Simulation summary

Crystal  Space group  System  Theory  Calculated minimum direct band gap [eV]
scheelite-type O4SiZr  -  -  PBEsol  4.223
Au3RbSe2  No. 164  +1.5% strain applied along the [0001] axis  WC  1.542
CuPt-ordered AlAs2Ga  No. 160  -  LDA  0.867
B2InN3  -  sheet, uniaxial strain ε_yy = +1.5%, y in-plane and ⊥ shortest lattice vector  LAK  3.524